We ran DD-PBE0 on HSE06 geometries on a defect pair of an Al-for-Si substitution and a native C interstitial (Al_Si–Cᵢ) in 4H-CSi (No. 186) (4H polytype, charge 0, spin 1/2, on the quasi-cubic site of Si, about Cs symmetry, nucleus: C with 4 Si at 1.86 to 1.90 Å, 3.02 Å from the atom with the most spin, mean of 2 alike) and found that its isotropic ¹³C hyperfine coupling a is 9.47 MHz, its axial ¹³C hyperfine coupling b (A∥ = a + 2b) is 1.91 MHz and its net spin on the atom (in its Voronoi cell) is 0.017 electrons.